First-principles data

Q: What does HSE06 give for the boron-vacancy pair (B_Ga–V_Ga) in zinc-blende GaAs (charge -2, spin 1/2, about Cs symmetry, nucleus: As with 4 Ga at 2.45 to 2.48 Å, 3.97 Å from the atom with the most spin, mean of 2 alike) (remark: the isotropic part lacks core polarization; in a test radical the isotropic part was over 25% off the all-electron value)?
A: The A_iso(⁷⁵As) is 24.7 MHz and the ⁷⁵As anisotropic hyperfine constant b (A∥ = a + 2b) is 16.7 MHz.

Task: estimate the rev-vdW-DF2//r2SCAN+rVV10 result for the reaction Y(CH3COO)2* + CH3COOH(g) → Y(CH3COO)3* + H* (on O) at a top Y atom (originally bonded to 5 O) on clean bixbyite Y₂O₃(111) (periodic surface cell, 1.94 nm² in area) (remark: not checked against measurements; a state may be metastable).
Answer: reaction energy ΔE for taking up the ligand -2.45 eV

Q: What does HISS give for an O vacancy complexed with NH near the a-Al₂O₃/β-Ga₂O₃(-201) heterointerface (1.1 angstroms inside the Al₂O₃ (amorphous) from interface 1) (remark: one site in one model; not checked against measurements)?
A: The energy released on binding a free NH radical (positive if bound), charge 0 throughout is 7.34 eV and the binding energy (positive if bound) relative to a free NH radical (Fermi level at the CBM of β-Ga2O3) is 7.34 eV.

Task: estimate the ωB97M-V//ωB97X-D3(BJ) result for the gas-phase dissociation TiF2(NMe2)⁺ → TiF2 + NMe2⁺ (rearranged) (remark: not checked against measurements).
Answer: dissociation energy (T = 0 K) 1.75 eV

Q: What does transition-state theory with Eckart tunneling on CCSD(T)//ωB97X-D3(BJ) give for SiCl(CH₃)₃ + CH₃CH₂OH → Si(CH₃)₃(OCH₂CH₃) + HCl (gas-phase protonolysis) (remark: the same calculation in ωB97M-V missed its lab check on rates)?
A: The log10 rate constant (cm3 molecule-1 s-1, 100 °C, high-P limit) is -28.6, the log10 rate constant (cm3 molecule-1 s-1, 200 °C, high-P limit) is -25.8, the log10 rate constant (cm3 molecule-1 s-1, 300 °C, high-P limit) is -24.0 and the log10 rate constant (cm3 molecule-1 s-1, 400 °C, high-P limit) is -22.6.

Task: estimate the PBEsol + non-self-consistent spin-orbit coupling on rescaled r2SCAN geometries result for a free-standing (001) slab, 1.17 nm thick, of tantalum arsenide (TaAs) in No. 109 (8-atomic-layer asymmetric slab, ordered H adsorption on the Ta-terminated top side at 8.4 × 10¹⁴ atoms/cm², 300 K, conduction along the low-conductance in-plane <100> axis) (remark: not checked against measurements).
Answer: ballistic-limit G/W (chemical potential shift Δμ = -0.2 eV) 4.38 G₀/nm, ballistic-limit G/W (chemical potential shift Δμ = -0.1 eV) 4.40 G₀/nm, ballistic-limit G/W (chemical potential shift Δμ = +0.1 eV) 3.45 G₀/nm and ballistic-limit G/W (chemical potential shift Δμ = +0.2 eV) 2.60 G₀/nm

Task: estimate the r2SCAN+rVV10//rev-vdW-DF2 result for the reaction Ni(iPr-amd)2* → Ni(CH₃CH(CH₂)NC(CH₃)NCH(CH₃)CH₃)(iPr-amd)* + H* on Al/Ni-terminated NiAl(110) precovered with 3.0 C₂H₅ per nm² (1.64 nm² cell, iPr-amd: N,N'-diisopropylacetamidinate) (remark: the same calculation in rev-vdW-DF2 missed its lab check on clean surfaces' barriers; the surface itself rearranges; any barrier to entering the layer is left out).
Answer: apparent activation energy relative to the gas-phase reactant 0.14 eV

Task: estimate the r2SCAN+rVV10 result for Pca2₁ Hf₀.₇₅Zr₀.₂₅O₂ with 3.12% Ge on the cation sites (zero pressure, single Hf₂₃Zr₈GeO₆₄ SQS realization, uniform (no nucleation or domain walls) switching through the tetragonal phase) (remark: this method missed its lab check; real films switch at far lower fields).
Answer: intrinsic E_c from the steepest slope of the path (forward) 13.2 MV/cm and backward-switching intrinsic E_c, from the steepest gradient of the energy–polarization path 12.5 MV/cm